DFT results

We ran rVV10 on SnFe2Ti in P4/mmm (remark: without LO-TO splitting) and found that its highest zone-center phonon is 292 cm-1. We ran PET-OMat-S (machine-learned potential) on IrNi in Pm-3m (remark: without LO-TO splitting) and found that its highest zone-center phonon is 226 cm-1. We ran MACE-MPA-0 (machine-learned potential) on SnMnCl6 in P312 (remark: not the ground state; without LO-TO splitting) and found that its highest zone-center phonon is 253 cm-1. When NbNa2CsSe4 in I-42m is calculated with PET-MAD-S 1.6+D3(BJ) (machine-learned potential) (remark: without LO-TO splitting), the highest zone-center phonon is 315 cm-1.